- In₄BNP₄ [R3m, No. 160], -3.6% uniaxial strain along [0001]: N12 elastic strain energy 13.85 meV atom⁻¹, applied uniaxial stress (σ > 0 for tension) -5.941 GPa
- SrYAgSe3 [Cmcm], +1.5% biaxial strain in the (100) plane: MACE-MPA-0 (machine-learned potential) elastic strain energy 2.854 meV atom⁻¹, average in-plane normal stress (+ tensile, − compressive) 1.143 GPa
- Sn₂ZrHf₂Se₁₀ [P-3m1, No. 164], +2% biaxial strain in the (0001) plane: PET-MAD-S 1.6+D3(BJ) (machine-learned potential) elastic strain energy 8.264 meV atom⁻¹, average in-plane normal stress (+ tensile, − compressive) 2.480 GPa
- rhombohedral graphite (carbon) [R-3m, No. 166], +2.4% uniaxial strain along [1-100]: r2SCAN+rVV10 elastic strain energy 16.00 meV atom⁻¹, applied uniaxial stress (σ > 0 for tension) 24.35 GPa
- Au₄CoRu₄ [I4/mmm, No. 139], -3.6% biaxial strain in the (100) plane: HSE06 hybrid DFT (remark: doubtful) elastic strain energy 33.27 meV atom⁻¹, average in-plane normal stress (+ tensile, − compressive) -8.942 GPa
- BaF₂ (barium difluoride) [P4/nmm, No. 129], -1.5% uniaxial strain along [110], other dimensions held: DFT (PBEsol) elastic strain energy 0.906 meV atom⁻¹, applied uniaxial stress (σ > 0 for tension) -1.129 GPa
- α-Ga₄GeO₈, -3% uniaxial strain along [010]: r2SCAN meta-GGA elastic strain energy 10.24 meV atom⁻¹, applied uniaxial stress (σ > 0 for tension) -9.902 GPa
- 6H-zinc(II) sulfide, -2% biaxial strain in the (10-10) plane: PET-OMat-S (machine-learned potential) elastic strain energy 6.682 meV atom⁻¹, average in-plane normal stress (+ tensile, − compressive) -2.667 GPa
- InSb3S2Te4 [Pm], +2% biaxial strain in the (001) plane, other dimensions held: SevenNet-0+D3(BJ) (machine-learned potential) elastic strain energy 5.361 meV atom⁻¹, average in-plane normal stress (+ tensile, − compressive) 1.465 GPa
- chalcostibite CuSbS2 [Pnma], -1.2% uniaxial strain along [010]: r2SCAN meta-GGA elastic strain energy 0.811 meV atom⁻¹, applied uniaxial stress (σ > 0 for tension) -1.000 GPa
- Pb₆SSe₄Te [P3m1, No. 156], -1.2% biaxial strain in the (0001) plane: r2SCAN meta-GGA elastic strain energy 2.058 meV atom⁻¹, average in-plane normal stress (+ tensile, − compressive) -0.910 GPa
- Al₃Cu₆Eu₂Ba [C2/m, No. 12], +2.4% biaxial strain in the (010) plane: DFT (PBEsol) (remark: doubtful) elastic strain energy 8.433 meV atom⁻¹
- InSb (indium(III) antimonide) [Cmcm, No. 63], +1.5% shear strain between [010] and [100]: DFT (PBEsol) (remark: doubtful) elastic strain energy 0.581 meV atom⁻¹
- TlAgNa₂F₆ [R3, No. 146], -3% biaxial strain in the (11-20) plane, other dimensions held: r2SCAN meta-GGA elastic strain energy 9.708 meV atom⁻¹, average in-plane normal stress (+ tensile, − compressive) -3.178 GPa
- Sr5Ag [P4/mmm], +2% biaxial strain in the (100) plane, other dimensions held: DFT-LDA (remark: doubtful) elastic strain energy 6.112 meV atom⁻¹
- ordered Ta₀.₆₂₅Nb₀.₃₇₅ [P4/mmm, No. 123], +1.5% biaxial strain in the (001) plane, other dimensions held: SOGGA (remark: doubtful) elastic strain energy 9.787 meV atom⁻¹
- Al₁₂Ru₃Fe [Amm2, No. 38], -2.25% biaxial strain in the (001) plane, other dimensions held: SG4 elastic strain energy 15.70 meV atom⁻¹, average in-plane normal stress (+ tensile, − compressive) -6.957 GPa
- Hg5SSeTe3 [R3m], +1.6% biaxial strain in the (0001) plane: SOGGA elastic strain energy 3.790 meV atom⁻¹, average in-plane normal stress (+ tensile, − compressive) 1.220 GPa
- CS₂ (carbon disulphide) [Cmce, No. 64], +1.5% biaxial strain in the (010) plane: rVV10 elastic strain energy 0.314 meV atom⁻¹, average in-plane normal stress (+ tensile, − compressive) 0.153 GPa
- Hg₃CdZnS₂Te₃ [Pm, No. 6], +0.5% biaxial strain in the (001) plane: DFT (PBEsol) elastic strain energy 0.308 meV atom⁻¹, average in-plane normal stress (+ tensile, − compressive) 0.402 GPa
- SnGeBi₄Te₈ [Cm, No. 8], +3% uniaxial strain along [010]: MACE-MPA-0+D3(BJ) (machine-learned potential) elastic strain energy 3.081 meV atom⁻¹, applied uniaxial stress (σ > 0 for tension) 1.006 GPa
- Ga₄In₃P₄As₃ [R3m, No. 160], -3% biaxial strain in the (0001) plane: HSE06 hybrid DFT elastic strain energy 17.55 meV atom⁻¹, average in-plane normal stress (+ tensile, − compressive) -4.516 GPa
- PbBi2Te2Se2 [P2/m], +1.5% uniaxial strain along [100]: GFN1-xTB (tight binding) elastic strain energy 0.704 meV atom⁻¹, applied uniaxial stress (σ > 0 for tension) 0.522 GPa
- PdCuMg₄Ge₂ [P-6m2, No. 187], +1% uniaxial strain along [1-100]: PET-MAD-S 1.6 (machine-learned potential) elastic strain energy 0.443 meV atom⁻¹, applied uniaxial stress (σ > 0 for tension) 0.849 GPa